Computed values

Task: estimate the DFT (r2SCAN) result for Ag at the (10-12)[1-210] symmetric tilt grain boundary in hcp Ru (substituting for Ru, 2.92 solute atoms per nm²).
Answer: shortest Ag-Ru contact 2.60 Å, q_Bader(Ag solute) -0.06 e and expansion normal to the boundary relative to the clean boundary 0.09 Å